With LDA, we obtain for monoclinic W2MoReTe8 (space group Pm) (at 6 gigapascals) a density of states within about 0.4 eV of the Fermi level of 0.407 states/eV per atom.
Calculations on monoclinic Zn3Bi2S2Cl8 (space group C2/m) (-0.5% (001) biaxial strain) with PBE+D3(BJ) yield a volume of 23.5 Å³/atom.
Calculations on rhombohedral bismuth scandate (BiScO3) (space group R3m) with r2SCAN yield a theoretical band gap of 3.31 eV.
With PET-OMAD-S (machine-learned potential), we obtain for tetragonal Hf3ZrO8 (space group P-4m2) (+2% (110) biaxial strain) an energy relative to the unstrained cell of 10.45 meV/atom and a mean in-plane stress, positive in tension of 7.300 GPa.
With PBE, we obtain for δ-titanium mononitride (+1.5% (110) biaxial strain) a density of states within about 0.2 eV of the Fermi level of 0.435 states/eV per atom, a mean Fermi velocity of 6.824 10⁵ m/s, an energy relative to the unstrained cell of 7.709 meV/atom and a mean in-plane stress, positive in tension of 8.246 GPa.
Calculations on Co5Ge3C (space group P63/mcm) with PBE yield a net magnetic moment of 0.00 μB/atom.
Calculations on a sheet of In2Te3 (on the lattice of Sb2Te3) with rSCAN (remark: doubtful) yield a work function of 5.77 eV.
With PET-OMAD-S (machine-learned potential), we obtain for tetragonal Sn3C2Ge (space group I-4m2) (-0.75% axial strain in the [110] direction) a volume of 19.5 Å³/atom.
Calculations on tetragonal Y2CoGa8 (space group P4/mmm) with SevenNet-0 (machine-learned potential) yield a formation energy of -0.50 eV/atom.
With r²SCAN+rVV10, we obtain for trigonal WMoS2Se2 (space group P3m1) (+1.5% (0001) biaxial strain) (remark: doubtful: it includes the strain energy of another functional's geometry) an energy relative to the unstrained cell of -0.353 meV/atom.
Calculations on trigonal MoSSe (space group P-3m1) with PET-OMAD-S+D3(BJ) (machine-learned potential) yield a shear modulus (Hill average) of 45.06 GPa, a Young's modulus (Hill average) of 112.9 GPa, an elastic constant C11 of 223.7 GPa, an elastic constant C12 of 65.17 GPa, an elastic constant C13 of 28.49 GPa and an elastic constant C33 of 83.78 GPa.
When TiRu (Pm-3m) is measured, the melting point is 2130 °C, or 2403 K (CsCl type, congruent, assessed from thermal analysis). Calculations on B2 TiRu with r2SCAN yield an elastic constant C44 of 93.38 GPa, a melting point of 2482 K, a Poisson's ratio (Hill average) of 0.280, a longitudinal speed of sound in a polycrystal of 6.747 km/s, a transverse speed of sound in a polycrystal of 3.728 km/s and an elastic Debye temperature of 507.5 K.